With DFT-r2SCAN, we obtain for TiP (P63/mmc) a volume per atom of 15.5 Å3/atom.

Calculations on monolayer PtSe2/Ir(111) with r2SCAN+rVV10 with HSE06 band edges (remark: this method failed a lab check: a barrier's change between two contacts, against spectra) yield an n-type Schottky barrier height of 1.14 eV and a p-type Schottky barrier height of 0.597 eV.

Calculations on LaPd3(111) on top of Sr3P2O8(0001) with r2SCAN+rVV10 (remark: this method failed a lab check: work of separation) yield a work of separation of 0.772 J m⁻².

With HSE06+SOC, we obtain for MgS0.25Se0.625Te0.125/Hg0.5625Cd0.4375S0.5625Se0.4375 on InP(001) a CBO (Hg0.5625Cd0.4375S0.5625Se0.4375 relative to MgS0.25Se0.625Te0.125) of -1.90 eV, a VBO (MgS0.25Se0.625Te0.125 relative to Hg0.5625Cd0.4375S0.5625Se0.4375) of -0.520 eV, a computed band gap E_g of MgS0.25Se0.625Te0.125 of 3.12 eV and a computed band gap E_g of Hg0.5625Cd0.4375S0.5625Se0.4375 of 0.709 eV.

Calculations on I4/mcm Ta2B(001) on Pm-3m SrTiO3(100) with r2SCAN+rVV10 yield a shortest film–substrate distance of 2.07 Å and a dipole-induced potential shift at the interface of 1.07 eV.

With r2SCAN+rVV10 with HSE06 band edges, we obtain for CsS(010) with a Ti6O(0001) overlayer (remark: this method failed a lab check: a barrier's change between two metals on one substrate) an n-type Schottky barrier height of 2.34 eV and a p-type Schottky barrier height of 0.368 eV.

Calculations on Im-3m Li(110) on P63/mmc Ti2GaN(10-10) with r2SCAN+rVV10 yield a work of separation of 1.29 J m⁻², a shortest film–substrate distance of 2.11 Å and an interfacial contact potential of -0.804 eV.

Calculations on MnNi5 (Cmmm) (compare: mixture) with RPBE against the same mixture relaxed again yield a RPBE energy relative to the mixture of competing phases of 4 meV atom⁻¹.

Calculations on SrIn2O4(001) on top of GaP(110) with r2SCAN+rVV10 yield a work of separation of 1.02 J m⁻², a shortest film–substrate distance of 1.67 Å and a dipole-induced potential shift at the interface of -0.789 eV.

Calculations on I4/mcm Ta5Si3(110) on Fm-3m PbSe(110) with r2SCAN+rVV10 (remark: this method failed a lab check: work of separation) yield a work of separation of 2.27 J m⁻².

Calculations on Bi2SiO5(100) grown on Rh2O3(100) with r2SCAN+rVV10 with HSE06 band edges yield a VBO (Bi2SiO5 relative to Rh2O3) of -1.12 eV and a CBO (Bi2SiO5 relative to Rh2O3) of 0.0577 eV.

With r2SCAN+rVV10 with HSE06 band edges, we obtain for GaSb(100) grown on Cu2CdSiTe4(001) a VBO (GaSb relative to Cu2CdSiTe4) of 1.14 eV and a CBO (GaSb relative to Cu2CdSiTe4) of 0.618 eV.